Computed values

compound & symmetry & functional & magnetic moment per atom [Bohr magnetons per atom] \\
\hline
TiNi$_{8}$Ga$_{3}$ & P2/m & r2SCAN meta-GGA & 0.0 \\